Simulation summary

Task: estimate the DFT-HSE06 result for TaWMo2N4 in #38 (remark: doubtful: it includes the strain energy of another functional's geometry).
Answer: formation energy per atom -0.47 eV per atom

Task: estimate the DFT-PBEsol result for Pd3Sn in #59 (remark: without LO-TO splitting).
Answer: maximum zone-center phonon frequency (no LO-TO splitting) 211 cm⁻¹

Task: estimate the TM result for MnRhTe in #216.
Answer: net spin moment 1.34 μ_B/atom

Task: estimate the DFT-PBEsol result for CrIn2SbO8 in #65.
Answer: bulk modulus B0 186 GPa